CsRbNa2Zn2S4 (C2) was studied in HSE06, where its computed energy band gap equals 3.44 eV.